Computed values

compound & symmetry & system & method & remark & result \\
\hline
cubic PdTa3 & No. 223 & neutral missing Pd atom (v_Pd), 32-atom cell, Pd-rich & MACE-MPA-0 (machine-learned potential) & - & defect formation enthalpy ΔHf 3.64 eV \\
orthorhombic ordered Mg0.2Zn0.8O & No. 71 & Zn-site Al (Al_Zn) (site 1 of 2), 1 in 20 & r2SCAN+SOC & - & ΔE_sub -2.08 eV \\
tetragonal TiZrSi (001) & No. 139 & 22.0 Å film & PET-OMAD-S (machine-learned potential) & - & specific surface energy 1.52 J m-2 \\
Ca5Ag & P4/mmm & (110) surface, 5.3 Å film & DFT-PBEsol & - & workfunction 2.70 eV \\
rhombohedral PdTe & No. 160 & - & BEEF-vdW & - & density of electronic states g(E) within roughly 0.4 eV on either side of the Fermi level 0.471 states/eV per atom \\
monoclinic ordered ZnSi0.25Ge0.75As2 & No. 5 & - & DFT-PBEsol & - & cell volume per atom 22.3 Å3/atom \\
Cu2Sb-type AlMnGe & No. 129 & Al-site Li (Li_Al), 1 in 8 & PBEsol+DMFT & - & largest long-lived d-shell local moment in the paramagnetic state 2.185 μB; maximum instantaneous local moment of a d shell 2.729 μB \\
LaScCuNi3 & P3m1 & - & DFT-r2SCAN & - & cell volume per atom 17.1 Å3/atom \\
orthorhombic Li4GeO4 & No. 63 & - & r2SCAN+D3(BJ) & doubtful: it includes the strain energy of another functional's geometry & formation energy from the elements -2.22 eV atom⁻¹ \\
orthorhombic BiCaO2I (110) & No. 63 & 10.5 Å film & DFT (LDA) & - & theoretical direct band gap 3.000 eV \\
Be4CoAl & F-43m & neutral Co vacancy, 48-atom cell, from the pure elements & BLYP & doubtful: it includes the strain energy of another functional's geometry & defect formation enthalpy ΔHf 3.40 eV \\
orthorhombic CdCaBaAs2 (110) & No. 36 & 8.6 Å film & HISS & - & conduction band minimum below the vacuum level 1.98 eV \\
V2MoAu & - & (100) film, about 9 Å thick (on the ordered crystal's own axes), with Cu for the outermost Au & DFT-PBEsol & - & magnetization M 0.24 μB per atom \\
cubic Rh6Mn2B & No. 225 & - & r2SCAN+rVV10 & doubtful: it includes the strain energy of another functional's geometry & formation energy from the elements -0.31 eV atom⁻¹ \\
orthorhombic CuSc2Y & No. 63 & - & DFT-PBEsol & - & density of electronic states g(E) within roughly 0.4 eV on either side of the Fermi level 1.181 states/eV per atom \\
monoclinic Zn4Ag & No. 12 & - & DFT-r2SCAN & - & separation of the closest pair of atoms 2.675 Å \\
orthorhombic CN (010) & No. 58 & 7.9 Å film & DFT-r2SCAN & - & theoretical band gap 0.00 eV \\
enargite-type Cu3PSe4 & - & Cu-site Mn (Mn_Cu) (site 2 of 2), 1 in 12 & BLYP & - & net spin magnetic moment per cell 4.074 μB; highest spin magnetic moment among all atomic sites 4.157 μB \\
orthorhombic Al2ZnCu2 (100) & No. 59 & 4.1 Å film & DFT-PBEsol & - & workfunction 4.49 eV \\
Ir2InGa & P4/mmm & - & MACE-MPA-0 (machine-learned potential) & - & formation energy from the elements -0.24 eV atom⁻¹ \\
tetragonal Al2Ag4La & No. 139 & - & DFT-HSE06 & - & density of electronic states g(E) within roughly 0.2 eV on either side of the Fermi level 0.338 states/eV per atom \\
orthorhombic Al3Cu2CoZrLi2 & No. 38 & - & PET-OMat-S (machine-learned potential) & - & Hill shear modulus 30.37 GPa; Hill-averaged Young's modulus 81.18 GPa; highest zone-center phonon frequency of the computed cell 386.7 cm⁻¹; Voigt-Reuss-Hill Poisson ratio ν_VRH 0.337; longitudinal sound speed in the polycrystalline material 5.156 km s⁻¹; transverse elastic wave velocity in the polycrystal 2.558 km s⁻¹ \\
Mg2Cd3Se3Te2 & Cm & - & DFT-HSE06 & - & theoretical maximum gap around the Fermi energy 1.245 eV; theoretical gap between the highest occupied and lowest unoccupied levels 1.245 eV \\
tetragonal SnRh8 & No. 139 & - & DFT-PBEsol & - & density of electronic states g(E) within roughly 0.2 eV on either side of the Fermi level 1.569 states/eV per atom; Hill shear modulus 117.5 GPa; Hill-averaged Young's modulus 306.7 GPa; C11 438.2 GPa; C12 150.8 GPa; C13 197.6 GPa \\
hexagonal Cu2Hf & No. 191 & - & HSE03 & - & density of electronic states g(E) within roughly 0.2 eV on either side of the Fermi level 0.366 states/eV per atom; Fermi velocity averaged over the Fermi surface 5.308 10⁵ m/s \\
CaZnSi & P63/mmc & neutral Si vacancy, 54-atom cell & HSE12 & - & density of electronic states g(E) within roughly 0.4 eV on either side of the Fermi level 0.245 states/eV per atom \\
monoclinic VZrS4 (010) & No. 7 & 6.0 Å film & HSE03 & - & magnetization M 0.17 μB per atom \\
Ba2UZnO6 & Fm-3m & Sr substituting for Ba, 1 in 8 & DFT-HSE06 & - & ΔE_sub 0.30 eV \\
cubic Mo3Nb & No. 225 & Mo-site Mn (Mn_Mo) (next to 8 Mo), 8.33% Mn & vdW-DF3-opt2 & doubtful & density of electronic states g(E) within roughly 0.4 eV on either side of the Fermi level 0.561 states/eV per atom \\
GaAl3B2As6 & P3m1 & Sn substituting for As (site 6 of 6), 1 in 18 & DFT-HSE06 & - & theoretical gap between the highest occupied and lowest unoccupied levels 0.000 eV \\
tetragonal Cr4ZnMnS8 & No. 119 & Cr-site Ti (Ti_Cr), 1 in 8 & PBEsol+DMFT & - & largest long-lived d-shell local moment in the paramagnetic state 4.697 μB; maximum instantaneous local moment of a d shell 4.731 μB \\
monoclinic SnCsFBr2 & No. 11 & - & DFT-PBEsol & - & Hill shear modulus 7.99 GPa; Hill-averaged Young's modulus 20.43 GPa; Voigt-Reuss-Hill Poisson ratio ν_VRH 0.278; longitudinal sound speed in the polycrystalline material 2.348 km s⁻¹; transverse elastic wave velocity in the polycrystal 1.302 km s⁻¹ \\